formula	symmetry	theory	result
KAuPSe2S	C2/m	r2SCAN+rVV10	cell volume per atom 25.9 Å^3/atom
BaMg2Si2O7	C2/c	r2SCAN shifted to the HSE06 gap	long-wavelength index of refraction 1.63; clamped-ion dielectric permittivity ε(∞) 2.67; 589 nm refractive index 1.65; optical anisotropy Δn in the long-wavelength limit 0.014; birefringence at 589 nm 0.014; V_d 68
SnGaCa₂	Amm2	r²SCAN	Fermi-level DOS projected onto Ca 3d orbitals (per eV per Ca atom) 0.23; Fermi-level DOS projected onto Ga 4s orbitals (per eV per Ga atom) 0.013; Fermi-level DOS projected onto Ga 4p orbitals (per eV per Ga atom) 0.39; Fermi-level DOS projected onto Sn 5s orbitals (per eV per Sn atom) 0.003; Fermi-level DOS projected onto Sn 5p orbitals (per eV per Sn atom) 0.18
AgSc₃N	P4/mbm	r²SCAN	net magnetic moment μ 0.20 μB/atom